Computed values

Formula  Space group  Case  Method  Remark  Result
initially bare Ru(0001), after adsorbing 15.9 O per nm²  -  0.76 nm² cell  RPBE//r2SCAN+rVV10  r2SCAN+rVV10 missed its lab check on level shifts  electronic work function 6.03 eV; work function change relative to the unmodified surface 1.24 eV
a disordered RuO2 layer on Ru(0001), with 3.8 OH per nm² (a model of ruthenium's native oxide)  -  1.57 nm² cell  r2SCAN+rVV10  one patch of a glass that a learned potential made  vacuum level relative to the Fermi level, E_vac − E_F 5.54 eV
an adlayer of atomic O on Si-terminated ZrSi2(021) (axes c < a < b)  -  0.92 nm² cell  rev-vdW-DF2  the surface itself rearranges; may be far too high, as forms that rebuild the surface were set aside  work function Φ at 15.3 nm⁻² 5.46 eV; q_Bader per adsorbate (average, 15.3 nm⁻²) -1.51 e; work function Φ at 17.5 nm⁻² 5.33 eV; q_Bader per adsorbate (average, 17.5 nm⁻²) -1.52 e
an adlayer of CuCp on Cu(111)  -  0.9 nm² cell  rev-vdW-DF2  -  work function Φ at 1.1 nm⁻² 4.72 eV; q_Bader per adsorbate (average, 1.1 nm⁻²) 0.01 e; work function Φ at 3.3 nm⁻² 4.31 eV; q_Bader per adsorbate (average, 3.3 nm⁻²) -0.14 e; work function Φ at 4.4 nm⁻² 4.53 eV; q_Bader per adsorbate (average, 4.4 nm⁻²) -0.14 e
CoAl (cobalt aluminide)  Pm-3m, No. 221  isolated [100] wire in vacuum, 1.27 nm in diameter,, 32 atoms per repeat, as Al16Co16  r2SCAN on rescaled PBEsol geometries  this method missed its lab check on elements' work functions  workfunction ϕ 4.17 eV
NiSi2 (nickel disilicide)  Fm-3m, No. 225  unsupported (110) film with a thickness of 0.38 nm, made, 2 atomic layers  RPBE on rescaled r2SCAN geometries  this method missed its lab check on elements' work functions  workfunction ϕ 4.36 eV
initially bare Ni(110), after adsorbing 2.9 H per nm²  -  0.68 nm² cell  r2SCAN+rVV10  its electronic state is in doubt; this method missed its lab check on level shifts  electronic work function 4.34 eV; work function change relative to the unmodified surface 0.03 eV
adsorbed layer of carbon atoms on the Si termination of C49-TiSi2(021) (lattice constants a < c < b)  -  1.36 nm² cell  rev-vdW-DF2  -  work function Φ at 0.7 nm⁻² 4.89 eV; q_Bader per adsorbate (average, 0.7 nm⁻²) -2.25 e; work function Φ at 2.2 nm⁻² 4.81 eV; q_Bader per adsorbate (average, 2.2 nm⁻²) -2.25 e; work function Φ at 3.7 nm⁻² 4.70 eV; q_Bader per adsorbate (average, 3.7 nm⁻²) -2.25 e
W adatom on a free-standing 1H-NbS2 monolayer containing a single top-layer S vacancy  -  where it lands from above, in a periodic sheet of 47 atoms  rev-vdW-DF2  -  work function on the side with the atom 5.80 eV
NiSi  Pnma  free-standing 0.84 nm thick (001) film, 12 atomic layers, both faces Si-terminated and cut 0.59 Å above the next Ni layer, with 5.9 F atoms/nm² adsorbed in an ordered layer on the top face  r²SCAN  this method missed its lab check on elements' work functions  average work function of the top and bottom surfaces 5.15 eV
an adlayer of OH on Si-terminated IrSi(011) (axes b < a < c)  -  1.57 nm² cell  rev-vdW-DF2  the surface itself rearranges; lies above a mixture of thinner and denser layers in rev-vdW-DF2; the thin slab's top layer has slid  work function Φ at 15.3 nm⁻² 4.84 eV; q_Bader per adsorbate (average, 15.3 nm⁻²) -0.74 e
bare CoSi2(111), ending in a Si-Co-Si trilayer  -  1.10 nm² cell  r2SCAN+rVV10  -  electronic work function 5.33 eV
NH2* adlayer on Sc–Si-terminated ScSi(010) (axis lengths c < a < b)  -  1.16 nm² cell  rev-vdW-DF2  -  work function Φ at 6.9 nm⁻² 2.95 eV; q_Bader per adsorbate (average, 6.9 nm⁻²) -0.70 e
one Ir atom on free-standing monolayer graphene with a single C vacancy at 2% biaxial stretching  -  where it lands, in a periodic sheet of 71 atoms  r2SCAN+rVV10  -  work function on the side with the atom 4.18 eV
adlayer of ScCp on Al/Sc-terminated Al3Sc(111)  -  2.03 nm² cell  rev-vdW-DF2  -  work function Φ at 0.5 nm⁻² 4.05 eV; q_Bader per adsorbate (average, 0.5 nm⁻²) 0.78 e; work function Φ at 1.0 nm⁻² 3.81 eV; q_Bader per adsorbate (average, 1.0 nm⁻²) 0.68 e; work function Φ at 1.5 nm⁻² 3.77 eV; q_Bader per adsorbate (average, 1.5 nm⁻²) 0.69 e
lone Pb atom on free-standing graphene with a divacancy edge-decorated by one H per rim atom (4 rim atoms)  -  where it lands, in a periodic sheet of 74 atoms  r2SCAN+rVV10  -  work function on the side with the atom 3.78 eV